Calculated properties

At the r2SCAN+rVV10 level, the etch step (*O)SiF3 + H(g) → *O• + SiHF3(g) (H• breaking the last Si-O back bond, from the Si side; once the site has reacted with 1 HF) on α-quartz SiO2(0001) with a silanol number of 9.7 OH/nm² (all geminal) (1.44 nm² cell) shows an energy of the highest occupied state of the initial slab, referenced to vacuum of -8.18 eV, a lowest unoccupied orbital energy of the initial slab on the absolute vacuum scale of -1.92 eV and a change in the slab's outward dipole per simulation cell on going from the unreacted surface to the saddle point of -0.11 e Å.